Calculated properties

Calculations on Na3NiH5 [#63] with r²SCAN yield an electron effective mass m_e* along the b direction of 0.50 m_0, an electron effective mass m_e* along the c direction of 0.50 m_0 and an effective electron mass in the a direction of 0.89 m_0. Calculations on C5H3ClCuN2O2 [#57] with r²SCAN+rVV10 yield an electron effective mass m_e* along the c direction of 2.0 m_0 and an electron effective mass m_e* along the b direction of 10 m_0. Calculations on Rb3Sr2TaO6 [#12] with r²SCAN yield an electron m* at 9° relative to [101] of 0.52 m_0, an electron effective mass m_e* along the b direction of 0.60 m_0 and an electron m* at 3° relative to [10−1] of 0.61 m_0. Calculations on Rb2U3TaO12 [#12] with r²SCAN+U yield an electron effective mass m_e* along the b direction of 12 m_0.